Calculated properties

Crystal & Symmetry & System & Theory & Remark & Result \\
\hline
F at the symmetric tilt GB in hcp Ru with boundary plane (20-21) and tilt axis [1-210] & - & sitting substitutionally on Ru positions, solute excess counted as 4.18 solute atoms per nm² & PBEsol + Landauer transport & the same calculation in r2SCAN missed its lab check on pure metals' clean boundaries; the solute changed the boundary's structure; may not be converged & additional specific resistance due to the solute 0.26 fΩ m²; resistance–area product (RA) 0.732 fΩ m²; mean electron reflection probability 52.2 %; conductance per area from the Landauer formula 0.7133 ×10¹⁵ S/m² \\
tetragonal (P42/nmc) Hf0.5Zr0.5O2 with Mg on 3.12% of the cation sites and Ta on 6.25% of the cation sites & - & stress-free, one quasi-random Zr15Hf14Ta2MgO64 cell & r2SCAN+rVV10 & the tetragonal cell is distorted, and is tetragonal only on average; the atoms moved further after the cell was relaxed, which leaves some stress & average Born effective charge of Ta 6.30 e; average Born effective charge of Hf 5.29 e; average Born effective charge of Zr 5.37 e; average Born effective charge of Mg 2.31 e; average Born effective charge of O -2.65 e \\
thermal ALD cycle Mo(C6H6)2 → purge → SiH2I2 → purge for Mo5Si3 on the Si-terminated (110) surface of Mo5Si3 & - & doses: 10 Pa for 2 s then 100 Pa for 10 s, with 5 s purges & a mean-field microkinetic model on r2SCAN+rVV10//rev-vdW-DF2 (worse than guessing on published processes) & this model missed its lab check; the model has no sink for the precursor's carbon, so any that stays limits growth; some by-products' volatility is assumed; no growth of Mo5Si3, with solid SiC favoured; that may be false, as this functional puts deposition too far uphill & net growth per cycle (GPC) of Mo at 400 °C 0.00 atoms/nm²; net growth per cycle (GPC) of Si at 400 °C 0.00 atoms/nm² \\
a single Ir adatom at an A step (with a square microfacet), with In in every second site of its edge, of Ir(111) & - & - & transition-state theory on PBEsol with r2SCAN+rVV10's prefactor & the same calculation in r2SCAN+rVV10 missed its lab check on barriers; the adatom is metastable, as it's lower once it enters or rearranges the surface; the added element's arrangement is assumed; the prefactor is assumed, and may be tenfold off & step-edge exchange rate per path for adatom descent at 25 °C 7.9e+08 s⁻¹; step-edge exchange rate per path for adatom descent at 100 °C 4e+09 s⁻¹; step-edge exchange rate per path for adatom descent at 250 °C 2.5e+10 s⁻¹; step-edge exchange rate per path for adatom descent at 400 °C 7e+10 s⁻¹ \\
polar orthorhombic (Pca21) HfO2 with Sc on 12.5% of the cation sites and compensating vacancies on 3.12% of the O sites & - & 0% biaxial strain relative to the polar phase's (001) plane, lowest-energy orientation for this phase, one Hf28Sc4O62 SQS cell & r2SCAN meta-GGA & not checked against measurements & film energy relative to the polar orthorhombic phase (Pca2_1) film 0.0 meV per formula unit \\
rutile (O2Ti) & - & Mo-on-Ti substitution (Mo(Ti)), charge -1, spin 3/2, about D2h symmetry, nucleus: Ti with 6 O at 1.90 to 2.01 Å, 2.95 Å from the atom with the most spin, mean of 2 alike & HSE06 hybrid DFT & hardly checked against measurements for such a metal; the orbital term is left out, and may be large & dipolar hyperfine constant T for ⁴⁷Ti (A∥ = a_iso + 2T) -0.14 MHz \\
bare Nb(110) substrate & - & ordered monolayer of the thiol C8H18S (R-SH → RS* + ½ H2, R = octyl) & r2SCAN+rVV10 on rev-vdW-DF2 geometries & this kind of calculation missed its lab check & most stable coverage by energy per molecule (among 3.72, 4.34 and 5.21) 4.34 molecules/nm² \\
AlN with dual cation substitution by Zn (16.7%) and Ti (16.7%) in the layered-hexagonal (h-BN-type) phase, layers held planar & - & in-plane cell vectors of the wurtzite phase's (0001) plane scaled by -2% biaxial strain, one special quasi-random Al32Zn8Ti8N48 cell & DFT-LDA & not checked against measurements & a-axis length 3.080 Å; lattice constant c 4.575 Å \\
O migration along the N-terminated Ir(111)/TiN(111) coincidence interface & - & coincidence-site match of 16:13 surface cells, θ = 13.9°, TiN strain 0.8%, 0.8% & r2SCAN meta-GGA & this method missed its lab check; an idealized interface; metastable, as the host can rebuild around the defect; some host atoms leave their sites in the lowest form & ΔE_seg (reference: most stable solute site in bulk Ir, negative = segregation favored) -2.55 eV \\
cubic Y2O3 & Ia-3 & vacancy of Y, on the Y site with 6 O neighbours at a mean 2.28 Å, net spin 1 μB at charge -2 and 0 μB at charge -3 & DD-r2SCAN & one charge is never the lowest (negative U); such barriers missed their lab check, and real ones can be far lower & classical barrier to electron trapping by the defect in charge state -2, from configuration-coordinate curves 1.69 eV; Marcus electron-capture barrier, q = -2 1.69 eV \\
wurtzite ZnO & P63mc & Cu on Zn's site next to Si on Zn's site, charge +2, spin 1/2, about C1 symmetry, nucleus: O with 4 Zn at 1.96 to 1.98 Å, 4.88 Å from the atom with the most spin & r2SCAN on HSE06 geometries & in a test radical the isotropic part was over 25% off the all-electron value & isotropic ¹⁷O hyperfine constant A_iso -2.15 MHz; A_dip(¹⁷O) (A∥ = A_iso + 2A_dip) -1.27 MHz \\
monoclinic ZrO2 & P21/c & Al on Zr's site next to Ge on Zr's site, in its lowest form at each charge & r2SCAN meta-GGA & its two charges lie on unlike sites or axes; not checked against measurements & (1-/3-) transition level above the valence band 3.15 eV; pressure derivative of the (-1/-3) level position above the valence-band maximum 43 meV/GPa; ∂(E_CBM − ε(-1/-3))/∂P -42 meV/GPa \\
zinc-blende AsGa & - & Bi-on-Ga substitution (Bi(Ga)), overall spin moment 1 μB when the defect charge is +1, 0 μB when it is 0 & DD-r2SCAN & such values missed their lab check & Franck–Condon shift d_FC in charge state +1, from the geometry of charge state 0 0.10 eV; mean number of phonons emitted (Huang–Rhys factor) on relaxing in charge state +1 from the charge 0 geometry 4.9; effective vibrational energy ħΩ of the charge +1 state along the +1/0 configuration coordinate 19 meV; Franck–Condon shift d_FC in charge state 0, from the geometry of charge state +1 0.10 eV; mean number of phonons emitted (Huang–Rhys factor) on relaxing in charge state 0 from the charge +1 geometry 4.9; effective vibrational energy ħΩ of the charge 0 state along the +1/0 configuration coordinate 20 meV \\
cubic BN (F-43m) with Sn at 1.56% of the B positions and a dopant density of 1.3 × 10²¹ /cm³ & - & neutral dopants arranged periodically, fixed undoped r2SCAN cell, without spin-orbit interaction & LAK on r2SCAN geometries & the same calculation in HSE06 missed its lab check & computed electron-induced band gap change in the pristine host (jellium model, equal carrier density) -0.022 eV; electron optical mass in the jellium-doped pure host at equal carrier density 0.425 m_e; bare free-carrier plasmon energy of the impurity-free host with the same number of added electrons in jellium 2.08 eV \\
a-InGaZnO (In:Ga:Zn = 10:1:1) & - & In atom (bonded to 6 O; 3.81 Å from the defect) at interstitial H (charge -1; as H on metal; nearest metals In at 1.8 Å, Ga at 2.3 Å, In at 2.9 Å, In at 2.9 Å and In at 3.7 Å) & r2SCAN meta-GGA & not checked against measurements; a learned potential made the glass; usually not the lowest form at this charge; without the cell's charged background, about 0.2 eV higher per unit of positive charge; with the core hole its sign may differ & initial-state In 1s core-level binding energy shift relative to the In average in the defect-free film -0.51 eV; initial-state In 1s core-level binding energy shift relative to the same atom in the defect-free structure -0.03 eV \\
unpassivated (110) face of rutile-structured SnO2 & - & ordered monolayer of the phosphonic acid C6H7O3P (R-PO(OH)2 → RPO3H* + H*, R = phenyl, H* on a surface anion), grafting density 4.66 molecules/nm², 2 per simulation cell & r2SCAN+rVV10 on rev-vdW-DF2 geometries & this kind of calculation missed its lab check; sensitive to the slab's thickness; such changes were mostly too negative; not every molecule is bonded to the surface; protons moved, so the layer isn't quite the equation's product & work function change upon coating (vacuum level shift, no band bending) -2.47 eV \\
a-SiO2 with one OH per six Si and one extra Ni atom & - & Fermi level at the middle of the band gap & r2SCAN+rVV10 on r2SCAN geometries & not checked against measurements; the glass is a bond-switching model & ground-state charge state 1 e \\
Si2Cl6* → 2 SiCl3* on Si-terminated CoSi2(111) with 3.6 CO/nm² preadsorbed & - & cell cross-section 1.12 nm^2 & rev-vdW-DF2 & this method missed its lab check on clean surfaces' barriers; only an estimate, as no saddle converged & energy barrier for the surface reaction from the adsorbed initial state 1.00 eV; transition-state energy referenced to the vapor-phase reactant 0.39 eV \\
single tungsten adatom on Cu(111) whose surface layer is a quarter Ge & - & - & r2SCAN+rVV10 & this method missed its lab check on metal adatoms; functionals disagree on its spin; the added element's arrangement is assumed; one such structure, met by chance & free-atom-referenced adsorption energy once the atom has entered or restructured the surface -5.820 eV \\
bare Rh(111) & - & band of the antisymmetric Si-C stretch of CH3 bonded to Si (mixed with the rock of CH3 bonded to Si; 2 modes per cell) at the reacting site after the step SiMe3(NMe2) → SiMe3* + NMe2*, 1.0 nm² cell & rev-vdW-DF2 & the product may have lower forms & average length of the stretching bonds 1.903 Å \\
Ge(OH)3–OGe(OH)3 + H3O⁺(aq) (Ge–O acid hydrolysis, GeO2 cluster model) & - & with 4 extra explicit water molecules and 1 M etchant, via an associative route other than the lowest route identified & ωB97M-V/SMD//B3LYP-D4 & this method missed its lab check; probably too high, as the hydronium must stay beside the bond & activation free energy at 25 °C (largest rise from the reactants or any earlier minimum) 46.4 kJ mol⁻¹ \\
hydrolysis of the Si–Ge bond in the SiGe cluster model Si(OH)3-Ge(GeH3)3 by H2O in aqueous solution & - & associative pathway in pure water, 3 extra explicit H2O & r2SCAN-D4/SMD//B3LYP-D4 & this method missed its lab check; the change with temperature is unreliable; ωB97M-V's barriers for Ge and SiGe are far above those from measured etch rates & common logarithm of the transition-state theory (TST) rate per bond per second in pure water at 80 °C 3.5; common logarithm of the transition-state theory (TST) rate per bond per second in pure water at 160 °C 3.6 \\
GaN & P63mc & interstitial Ni at the threading edge (a-type) dislocation, Burgers vector 1/3⟨11-20⟩, line along [0001], glide plane (1-100), core structure: 8 ring, one defect per 10.4 Å of line & r2SCAN meta-GGA & an electronic state is unsure & shortest bond length of Ni at the dislocation core in the +1 charge state 1.94 Å; Loewdin partial charge of the nickel atom at the dislocation core, for overall defect charge +1 0.90 e; m_Hirshfeld(Ni) at the dislocation core, q = +1 0.87 Bohr magnetons; distance r from the core center, most stable site, charge state +1 1.5 Å; Voronoi excess volume, before segregation, of its most favourable core site at charge +1 11.1 % \\
gallium zinc oxide (amorphous, 2 Ga per 1 Zn) & - & O atom (bonded to 2 Ga and 1 Zn at 1.80 to 1.99 Å) (the higher in coupling of 2 such), defect-free, melt-quenched sample 3 & r2SCAN meta-GGA & such values missed their lab check; a learned potential made the glass & C_Q (e²qQ/h) of ¹⁷O 5.76 MHz; quadrupolar asymmetry 0.61 \\